Ni3S (Cmcm), (001) plane strained biaxially by +4.5%, remaining dimensions unchanged | r2SCAN | density of states within about 0.2 eV of the Fermi level 1.053 states/eV per atom | energy relative to the unstrained cell 60.33 meV/atom | mean in-plane stress, positive in tension 16.15 GPa
GaCuSr2 (R3m) | r2SCAN | density of states within about 0.2 eV of the Fermi level 0.781 states/eV per atom | Drude plasma energy (mean over directions) 3.030 eV | Drude plasma energy (in the basal plane) 3.308 eV | Drude plasma energy (along c) 2.381 eV | resistivity times mean free path, ρλ (mean over directions) 24.75 10⁻¹⁶ Ω m² | resistivity times mean free path, ρλ (in the basal plane) 22.99 10⁻¹⁶ Ω m²
Al3NiHf2 (R-3m) | SCAN | density of states within about 0.2 eV of the Fermi level 0.786 states/eV per atom
Ti2NiTa (P4/mmm) | rev-vdW-DF2 | density of states within about 0.2 eV of the Fermi level 0.914 states/eV per atom | mean Fermi velocity 2.833 10⁵ m/s
Al4MgCa (F-43m) | HSE06 | density of states within about 0.2 eV of the Fermi level 0.415 states/eV per atom
Bi2PS (R-3m) | HSE06 | density of states within about 0.2 eV of the Fermi level 0.360 states/eV per atom | mean Fermi velocity 9.589 10⁵ m/s
Co2Si (Fm-3m) | r2SCAN+rVV10 | density of states within about 0.2 eV of the Fermi level 1.245 states/eV per atom | mean Fermi velocity 3.181 10⁵ m/s | spin polarisation near the Fermi level -56.13 % | largest spin moment on one atom 0.437 μB
B2 RhHf | PBEsol | density of states within about 0.2 eV of the Fermi level 0.888 states/eV per atom | mean Fermi velocity 5.702 10⁵ m/s
WP (I4_1md) | PBEsol | density of states within about 0.2 eV of the Fermi level 0.530 states/eV per atom | mean Fermi velocity 4.826 10⁵ m/s | Drude plasma energy (mean over directions) 5.112 eV | Drude plasma energy (in the basal plane) 4.986 eV | Drude plasma energy (along c) 5.355 eV | resistivity times mean free path, ρλ (mean over directions) 10.19 10⁻¹⁶ Ω m²
ZrGe (Cmcm) | HSE06 | density of states within about 0.2 eV of the Fermi level 0.274 states/eV per atom
B2 VRu (Pm-3m), -2% biaxial strain in the (111) plane | HISS | density of states within about 0.2 eV of the Fermi level 0.880 states/eV per atom | mean Fermi velocity 5.113 10⁵ m/s | energy relative to the unstrained cell -5.069 meV/atom | mean in-plane stress, positive in tension -4.959 GPa
Ir3Cu (Cmmm), +2.4% strain applied along the [100] axis | PBEsol | density of states within about 0.2 eV of the Fermi level 1.567 states/eV per atom | mean Fermi velocity 3.020 10⁵ m/s | energy relative to the unstrained cell 8.042 meV/atom | uniaxial stress, positive in tension 7.492 GPa
L10 AlMn | r2SCAN+rVV10 | density of states within about 0.2 eV of the Fermi level 0.505 states/eV per atom | mean Fermi velocity 5.423 10⁵ m/s | spin polarisation near the Fermi level -44.82 % | largest spin moment on one atom 2.857 μB; vs measured: AlMn (τ, P4/mmm): ordered moment = 1.94 μB (for Mn)
Heusler SnPd2Y | HSE06 | density of states within about 0.2 eV of the Fermi level 0.402 states/eV per atom | mean Fermi velocity 6.443 10⁵ m/s
Al2Ti6N (P-3m1) | vdW-DF2 | density of states within about 0.2 eV of the Fermi level 1.122 states/eV per atom
La2Mg2Sb2N (I4/mmm) | LDA | density of states within about 0.2 eV of the Fermi level 0.345 states/eV per atom